Simulation summary

crystal & case & method & lowest Wiberg bond order from Ti to the ligand's phosphoryl O & highest Wiberg bond order from Ti to the ligand's phosphoryl O & lowest Wiberg bond order from Ti to hydroxide & highest Wiberg bond order from Ti to hydroxide & Wiberg bond order from Ti to water \\
\hline
[Ti(H2PO4)2(OH)3(H2O)]- (solvent: water) & octahedral, singlet, ligand bound by 2 phosphoryl O, protonated at phosphoryl O ×4; ligand, in any protonation state: phosphate & ωB97M-V/SMD//B3LYP-D4 with no outer waters & 0.41 & 0.46 & 0.72 & 0.99 & 0.28 \\